compound & symmetry & system & theory & remark & result \\
\hline
copper(I) oxide & Pn-3m & Na–Zn complex (Na(Cu)–Zn(Cu)), charge +1, atom: Na with 2 O at 2.11 to 2.12 Å, part of the defect & r2SCAN & - & Bader charge of Na (ground state) 0.84 e \\
Na at an Ni site in a-Ni50Ta50 & - & site average & r2SCAN & a learned potential made the glass & Bader charge of Na 0.70 e; Bader volume of Na 6.5 Å³; magnetic moment of Na 0 μB; distance from Na to its nearest atom 2.43 Å \\
TaN & P-62m & Na migration by the interstitial mechanism & r2SCAN & - & Bader charge of Na (at the transition state) 0.77 e; magnetic moment of Na (at the transition state) 0 μB; relaxation volume (at the transition state) 18.2 Å³; shortest Na-N distance (at the transition state) 1.96 Å; shortest Na-Ta distance (at the transition state) 2.09 Å \\